Computed values

[ωB97M-V/SMD//B3LYP-D4] the aqueous cleavage of the Ge-Sn bond of GeF3-SnH3 (a cluster model of GeSn) by HF, 3 further explicit waters, etchant at 1 mol/L, associative path (remark: this method missed its lab check): Gibbs energy of the fourth intermediate relative to the separated reactants (with the bond broken and a new group on the center, 25 °C) = 174.9 kJ/mol, Gibbs free energy change from the separated reactants to the product complex at 25 °C = 19.6 kJ mol⁻¹
[LC-ωPBE-D3(BJ)/SMD//B3LYP-D4] attack of two HF molecules in water that cleaves the Si–O bond of Si(OH)F2-OSiH3 (a molecular model of SiO2), explicit solvation by 3 extra waters, 1 molar etchant in preassociated form, associative channel (remark: this method missed its lab check): ΔG(INT4) vs. separated reactants (adduct, 25 °C) = 8.2 kJ mol⁻¹, Gibbs free energy at 25 °C of adduct intermediate Int5 referenced to the infinitely separated reactants = -10.0 kJ mol⁻¹, Gibbs energy of the sixth transition state relative to the separated reactants (Si-O breaks and H transfer, 25 °C) = 26.0 kJ/mol, Gibbs free energy change from the separated reactants to the product complex at 25 °C = -6.0 kJ mol⁻¹
[LC-ωPBE-D3(BJ)/SMD//B3LYP-D4] F⁻-mediated aqueous Si–N bond hydrolysis in the SiF3-N(SiH3)2 cluster model of SiN_x, 1 M etchant, 3 more waters treated explicitly, associative channel (remark: this method missed its lab check): ΔG(INT4) vs. separated reactants (adduct, 25 °C) = -19.3 kJ mol⁻¹, Gibbs free energy at 25 °C of adduct intermediate Int5 referenced to the infinitely separated reactants = 14.8 kJ mol⁻¹, Gibbs free energy change from the separated reactants to the product complex at 25 °C = -29.2 kJ mol⁻¹
[r²SCAN-D4/SMD//B3LYP-D4] Si-N acid hydrolysis of Si(OSiH3)(NH2)2-NHSiH3 (SiON cluster model) by H3O⁺(aq), 1 M etchant, 3 more waters treated explicitly, associative channel (remark: this method missed its lab check): ΔG(INT4) vs. separated reactants (adduct, 25 °C) = -36.1 kJ mol⁻¹, ΔG(TS5) vs. separated reactants (3 H transfers, 25 °C) = -26.4 kJ mol⁻¹, Gibbs free energy at 25 °C of adduct intermediate Int5 referenced to the infinitely separated reactants = -74.3 kJ mol⁻¹, Gibbs free energy of TS6 (Si-N bond cleavage) relative to the separated reactants at 25 °C = -55.9 kJ mol⁻¹, Gibbs free energy change from the separated reactants to the product complex at 25 °C = -102.0 kJ mol⁻¹
[ωB97M-V/C-PCM//B3LYP-D4] rupture of the Si–O bond of Si(NH2)2(OH)-OSiH3 (a model cluster for silicon oxynitride) by a water molecule with the aid of H3PO4 in aqueous solution, 1 M etchant, 3 more waters treated explicitly, associative channel (remark: this method missed its lab check): ΔG(INT4) vs. separated reactants (adduct, 25 °C) = -36.1 kJ mol⁻¹, free energy of TS5 (Si-O bond breaking) at 25 °C with respect to the separated reactants = -15.2 kJ mol⁻¹, Gibbs free energy at 25 °C of adduct intermediate Int5 referenced to the infinitely separated reactants = -41.1 kJ mol⁻¹, Gibbs energy of the sixth transition state relative to the separated reactants (Si-O forms, 25 °C) = -0.2 kJ/mol, relative Gibbs energy of adduct IM6 at 25 °C (separated reactants = 0) = -33.6 kJ mol⁻¹, relative Gibbs energy of adduct IM7 at 25 °C (separated reactants = 0) = -22.2 kJ mol⁻¹
[ωB97M-V/SMD//B3LYP-D4] the aqueous cleavage of the Si-N bond of SiF2-NH in the ring SiF2NH(SiH2NH)2 (a cluster model of silicon nitride) by acid hydrolysis with H3O⁺, 3 further explicit waters, etchant at 1 mol/L, associative path (remark: this method missed its lab check): ΔG(INT4) vs. separated reactants (adduct, 25 °C) = 32.0 kJ mol⁻¹, Gibbs free energy at 25 °C of adduct intermediate Int5 referenced to the infinitely separated reactants = 16.2 kJ mol⁻¹, Gibbs energy of the fifth transition state relative to the separated reactants (Si-O forms, 25 °C) = 27.2 kJ/mol, relative Gibbs energy of adduct IM6 at 25 °C (separated reactants = 0) = -27.8 kJ mol⁻¹, relative Gibbs energy of adduct IM7 at 25 °C (separated reactants = 0) = 3.6 kJ mol⁻¹, Gibbs energy of the seventh transition state relative to the separated reactants (Si-N breaks, 25 °C) = 21.4 kJ/mol
[LC-ωPBE-D3(BJ)/SMD//B3LYP-D4] aqueous cleavage of the Si-O bond of Si(OH)3-OB(OH)3⁻ (a cluster model of borosilicate glass) by HF with H3O⁺, explicit solvation by 3 extra waters, 1 molar etchant in preassociated form, associative channel (remark: this method missed its lab check): ΔG(INT4) vs. separated reactants (adduct, 25 °C) = -20.9 kJ mol⁻¹, free energy of TS5 (Si-O bond breaking) at 25 °C with respect to the separated reactants = -4.1 kJ mol⁻¹, Gibbs free energy change from the separated reactants to the product complex at 25 °C = -37.9 kJ mol⁻¹
[PBE0-D3(BJ)/SMD//B3LYP-D4] aq. H2O2 oxidation of GeH(OH)2-SiH3 (Ge-Si bond, SiGe cluster model), stepwise oxidation mechanism, 3 additional explicit waters, etchant concentration 1 mol/L (remark: this method missed its lab check): Gibbs energy of the fourth intermediate relative to the separated reactants (with the bond broken and nothing in its place, 25 °C) = 26.7 kJ/mol, Gibbs energy of the fifth transition state relative to the separated reactants (Ge-O forms, O-O breaks and 3 H transfers, 25 °C) = 75.9 kJ/mol, Gibbs free energy change from the separated reactants to the product complex at 25 °C = -423.7 kJ mol⁻¹
[PBE0-D3(BJ)/SMD//B3LYP-D4] hydrolysis of the Si–N bond in the silicon nitride cluster model Si(NH2)2(OH)-NHSiH3 by water in aqueous solution, +3 explicit H2O, pure H2O, associative (remark: this method missed its lab check): ΔG(INT4) vs. separated reactants (adduct, 25 °C) = 12.5 kJ mol⁻¹, free energy of TS5 (Si-N bond breaking) at 25 °C with respect to the separated reactants = 18.5 kJ mol⁻¹, Gibbs free energy change from the separated reactants to the product complex at 25 °C = -40.9 kJ mol⁻¹
[ωB97M-V/SMD//B3LYP-D4] aqueous-phase silicon–nitrogen bond hydrolysis assisted by NH3 in silicon nitride modeled as the Si(NH2)2(OH)-NHSiH3 cluster, 1 M etchant, 3 more waters treated explicitly, associative channel (remark: this method missed its lab check): ΔG(INT4) vs. separated reactants (adduct, 25 °C) = 16.4 kJ mol⁻¹, free energy of TS5 (Si-N bond breaking) at 25 °C with respect to the separated reactants = 18.3 kJ mol⁻¹, Gibbs free energy change from the separated reactants to the product complex at 25 °C = -28.1 kJ mol⁻¹
[ωB97M-V/SMD//B3LYP-D4] cleavage of the Ge–O bond by HF in water for the Ge(OH)2F-OSiH3 cluster model of oxidized SiGe, 1 M etchant, 3 more waters treated explicitly, associative channel (remark: this method missed its lab check): ΔG(INT4) vs. separated reactants (adduct, 25 °C) = 22.0 kJ mol⁻¹, free energy of TS5 (Ge-O bond breaking) at 25 °C with respect to the separated reactants = 25.1 kJ mol⁻¹, Gibbs free energy change from the separated reactants to the product complex at 25 °C = 11.4 kJ mol⁻¹
[PBE0-D3(BJ)/SMD//B3LYP-D4] NH4⁺-assisted cleavage by F⁻ of the Si–O bond in a SiF3-OSi(OH)3 cluster representing SiO2 in water, explicit solvation by 3 extra waters, 1 molar etchant in preassociated form, associative channel (remark: this method missed its lab check): ΔG(INT4) vs. separated reactants (adduct, 25 °C) = -0.3 kJ mol⁻¹, free energy of TS5 (Si-O bond breaking) at 25 °C with respect to the separated reactants = -0.5 kJ mol⁻¹, Gibbs free energy change from the separated reactants to the product complex at 25 °C = -27.7 kJ mol⁻¹
[r²SCAN-D4/SMD//B3LYP-D4] F⁻-mediated aqueous Si–N bond hydrolysis in the Si(NH2)2(OH)-NHSiH3 cluster model of SiN_x, 1 M etchant, 3 more waters treated explicitly, associative channel (remark: this method missed its lab check): ΔG(INT4) vs. separated reactants (adduct, 25 °C) = 12.7 kJ mol⁻¹, free energy of TS5 (Si-N bond breaking) at 25 °C with respect to the separated reactants = 30.7 kJ mol⁻¹, Gibbs free energy change from the separated reactants to the product complex at 25 °C = -18.9 kJ mol⁻¹
[ωB97M-V/C-PCM//B3LYP-D4] rupture of the Si–N bond of Si(OSiH3)(NH2)2-NHSiH3 (a model cluster for silicon oxynitride) by a water molecule with the aid of H3PO4 in aqueous solution, 1 M etchant, 3 more waters treated explicitly, associative channel (remark: this method missed its lab check): ΔG(INT4) vs. separated reactants (adduct, 25 °C) = -38.7 kJ mol⁻¹, free energy of TS5 (Si-O bond breaking) at 25 °C with respect to the separated reactants = -14.6 kJ mol⁻¹, Gibbs free energy at 25 °C of adduct intermediate Int5 referenced to the infinitely separated reactants = -32.5 kJ mol⁻¹, Gibbs energy of the sixth transition state relative to the separated reactants (2 H transfers, 25 °C) = 18.0 kJ/mol, relative Gibbs energy of adduct IM6 at 25 °C (separated reactants = 0) = 11.5 kJ mol⁻¹, Gibbs energy of the seventh transition state relative to the separated reactants (H transfer, 25 °C) = 14.7 kJ/mol
[ωB97M-V/C-PCM//B3LYP-D4] HF-mediated Si–N bond cleavage in the Si(NH2)2F-NHSiH3 cluster model of SiN_x in water, 1 M etchant, 2 more waters treated explicitly, associative channel (remark: this method missed its lab check): ΔG(INT4) vs. separated reactants (adduct, 25 °C) = -39.2 kJ mol⁻¹, Gibbs free energy change from the separated reactants to the product complex at 25 °C = -99.1 kJ mol⁻¹
[LC-ωPBE-D3(BJ)/SMD//B3LYP-D4] the aqueous cleavage of the Si-N bond of SiH2(NH2)-NHSiH3 (a cluster model of hydrogen-rich nitride or polysilazane) by HF with H3O⁺, 3 further explicit waters, etchant at 1 mol/L, its parts already together, associative path (remark: this method missed its lab check): ΔG(INT4) vs. separated reactants (adduct, 25 °C) = -81.1 kJ mol⁻¹, Gibbs free energy change from the separated reactants to the product complex at 25 °C = -112.5 kJ mol⁻¹
[LC-ωPBE-D3(BJ)/SMD//B3LYP-D4] aqueous cleavage of the Si-O bond of Si(OH)3-OAl(OH)3⁻ (a cluster model of a silicate of Al) by HF with H3O⁺, explicit solvation by 3 extra waters, 1 molar etchant in preassociated form, associative channel (remark: this method missed its lab check; includes the metal's uptake of water; the metal may hold too few waters; forms with a further bridge, which can be much lower, were left out): ΔG(INT4) vs. separated reactants (adduct, 25 °C) = -13.5 kJ mol⁻¹, free energy of TS5 (Si-O bond breaking) at 25 °C with respect to the separated reactants = -5.5 kJ mol⁻¹, Gibbs free energy change from the separated reactants to the product complex at 25 °C = -22.1 kJ mol⁻¹
[r²SCAN-D4/SMD//B3LYP-D4] Si-O scission by H3PO4(aq) in Si(OH)3-OSn(OH)3 (Sn silicate cluster), 1 M etchant, 3 more waters treated explicitly, associative channel (remark: this method missed its lab check; includes the metal's uptake of water; the metal may hold too few waters; forms with a further bridge, which can be much lower, were left out): ΔG(INT4) vs. separated reactants (adduct, 25 °C) = 1.1 kJ mol⁻¹, Gibbs free energy change from the separated reactants to the product complex at 25 °C = -50.2 kJ mol⁻¹
[LC-ωPBE-D3(BJ)/SMD//B3LYP-D4] aqueous cleavage of the Si-N bond of Si(NH2)3-NH2 (a cluster model of silicon nitride) by water (helped by acetic acid), 1 M etchant, 3 more waters treated explicitly, associative channel (remark: this method missed its lab check): ΔG(INT4) vs. separated reactants (adduct, 25 °C) = -68.8 kJ mol⁻¹, Gibbs free energy at 25 °C of adduct intermediate Int5 referenced to the infinitely separated reactants = -70.5 kJ mol⁻¹, fourth transition-state free energy with respect to infinitely separated reactants (silicon–nitrogen bond cleavage, 25 °C) = -26.6 kJ mol⁻¹, Gibbs free energy change from the separated reactants to the product complex at 25 °C = -105.1 kJ mol⁻¹
[r²SCAN-D4/SMD//B3LYP-D4] acid hydrolysis of the Si–N bond of Si(NH2)2-NH in the Si(NH2)2NH(SiH2NH) ring (silicon nitride cluster model) with H3O⁺ in aqueous solution, 1 M etchant, 3 more waters treated explicitly, associative channel (remark: this method missed its lab check): ΔG(INT4) vs. separated reactants (adduct, 25 °C) = -103.1 kJ mol⁻¹, free energy of TS5 (Si-N bond breaking) at 25 °C with respect to the separated reactants = -98.9 kJ mol⁻¹, Gibbs free energy change from the separated reactants to the product complex at 25 °C = -174.3 kJ mol⁻¹
[ωB97M-V/SMD//B3LYP-D4] acid-hydrolytic rupture of the Si–N linkage of Si(NHSiH3)(NH2)2-NHSiH3 (a molecular model of silicon nitride) by H3O⁺ in aqueous media, 1 M etchant, 3 more waters treated explicitly, associative channel (remark: this method missed its lab check): ΔG(INT4) vs. separated reactants (adduct, 25 °C) = -37.6 kJ mol⁻¹, free energy of TS5 (Si-N bond breaking) at 25 °C with respect to the separated reactants = -27.7 kJ mol⁻¹, Gibbs free energy change from the separated reactants to the product complex at 25 °C = -96.0 kJ mol⁻¹
[r²SCAN-D4/SMD//B3LYP-D4] hydrolysis of the Si–N bond in the silicon nitride cluster model Si(NH2)2F-NHSiH3 by water in aqueous solution, +2 explicit H2O, pure H2O, associative (remark: this method missed its lab check): ΔG(INT4) vs. separated reactants (adduct, 25 °C) = -0.2 kJ mol⁻¹, free energy of TS5 (Si-N bond breaking) at 25 °C with respect to the separated reactants = 19.4 kJ mol⁻¹, Gibbs free energy change from the separated reactants to the product complex at 25 °C = -73.1 kJ mol⁻¹
[ωB97M-V/C-PCM//B3LYP-D4] Ge–O bond cleavage in GeF3-OGe(OH)3 (a cluster model of GeO2) by HCl in aqueous solution, explicit solvation by 3 extra waters, 1 molar etchant in preassociated form, associative channel (remark: this method missed its lab check): ΔG(INT4) vs. separated reactants (adduct, 25 °C) = -22.0 kJ mol⁻¹, free energy of TS5 (Ge-O bond breaking) at 25 °C with respect to the separated reactants = -11.6 kJ mol⁻¹, Gibbs free energy change from the separated reactants to the product complex at 25 °C = -22.1 kJ mol⁻¹
[ωB97M-V/SMD//B3LYP-D4] H3PO4-mediated Si–N bond cleavage in the Si(NH2)F2-NH2 cluster model of SiN_x in water, 1 M etchant, 3 more waters treated explicitly, associative channel (remark: this method missed its lab check): ΔG(INT4) vs. separated reactants (adduct, 25 °C) = -53.5 kJ mol⁻¹, TS4 Gibbs free energy w.r.t. reactants at infinite separation (Si–O bond making, 25 °C) = -35.9 kJ mol⁻¹, Gibbs free energy at 25 °C of adduct intermediate Int5 referenced to the infinitely separated reactants = -76.9 kJ mol⁻¹, relative Gibbs energy of adduct IM6 at 25 °C (separated reactants = 0) = -93.2 kJ mol⁻¹, Gibbs free energy of TS6 (Si-N bond cleavage) relative to the separated reactants at 25 °C = -38.6 kJ mol⁻¹, Gibbs free energy change from the separated reactants to the product complex at 25 °C = -101.3 kJ mol⁻¹